Calculated properties

Task: estimate the harmonic transition-state theory on r²SCAN+rVV10//rev-vdW-DF2 result for the reaction Ir(MeCp)(chd)* + O* → Ir(cyclo[CH2CHCHCHCHCH])(MeCp)* + OH* on Ir(211) precovered with 7.7 O per nm² (1.82 nm² cell, chd: 1,3-cyclohexadiene) (remark: the same calculation in rev-vdW-DF2 missed its lab check on clean surfaces' barriers; an adsorbate's ring lies on the surface, and has nearly left its metal; an adsorbed state may be short-lived; the barrier may be far too high, as the path may not begin at the reactant's lowest pose; may be too fast, as any rise to the separated fragments isn't counted).
Answer: log10(kf/s⁻¹) at 200 °C, per site at unit coverages 0.9, log10(kf/s⁻¹) at 300 °C, per site at unit coverages 2.7 and log10(kf/s⁻¹) at 400 °C, per site at unit coverages 4.0

Task: estimate the harmonic transition-state theory on optB88-vdW//rev-vdW-DF2 result for dissociation of adsorbed SiCl3CH3 into adsorbed CH3 and SiCl3 on the (110) surface of tetragonal MoSi2, Mo/Si-terminated (remark: the same calculation in rev-vdW-DF2 missed its lab check on barriers; DFT didn't follow the whole path).
Answer: log10 of the forward rate constant in s⁻¹ at 200 °C -3.8, log10 of the forward rate constant in s⁻¹ at 300 °C -0.9, log10 of the forward rate constant in s⁻¹ at 400 °C 1.2, 300 °C reverse rate constant per site at unit coverages, log10(k/s⁻¹) 4.1 and log₁₀ of the surface reaction probability per collision from the gas phase at 300 °C -2.9

Task: estimate the harmonic transition-state theory on r²SCAN+rVV10//rev-vdW-DF2 result for the reaction Rh(EtCp)(cod)* + O* → Rh(cyclo[CH2CH2CHCHCH2CHCHCH])(EtCp)* + OH* on Rh(100) (cod: 1,5-cyclooctadiene) (remark: the same calculation in rev-vdW-DF2 missed its lab check on barriers; an adsorbed state has a lower form, perhaps behind a barrier; a lower path, on which other bonds change too, may exist).
Answer: log10(kf/s⁻¹) at 200 °C, per site at unit coverages -2.2, log10(kf/s⁻¹) at 300 °C, per site at unit coverages 0.4 and log10(kf/s⁻¹) at 400 °C, per site at unit coverages 2.3

Task: estimate the harmonic transition-state theory on RPBE//rev-vdW-DF2 result for the reaction MoOCl4* → MoCl4* + O* on Mo(321) precovered with 10.8 NH per nm² (1.11 nm² cell) (remark: the layer rearranges into a higher form than its reference, and a lower one may exist; a pose with a barely broken bond is lower; an adsorbed state may be short-lived; only an estimate, as no saddle converged; may be too fast, as any rise to the separated fragments isn't counted).
Answer: log10 of the forward rate constant in s⁻¹ at 200 °C 7.3, log10 of the forward rate constant in s⁻¹ at 300 °C 8.2 and log10 of the forward rate constant in s⁻¹ at 400 °C 8.9